amorphous InGaZnO4 with a low mass density of 5.53 g cm⁻³, O atom (bonded to 1 In and 2 Ga; 2.77 Å from the defect) at an O vacancy (charge +2; the missing O was bonded to 1 In, 2 Ga and 1 Zn; nearest metals Ga at 2.1 Å, Ga at 2.2 Å, In at 2.5 Å, Zn at 2.8 Å and Ga at 3.7 Å); r²SCAN (remark: such values missed their lab check; a learned potential made the glass); ¹⁷O quadrupolar coupling constant C_Q 5.37 MHz; EFG tensor asymmetry 0.56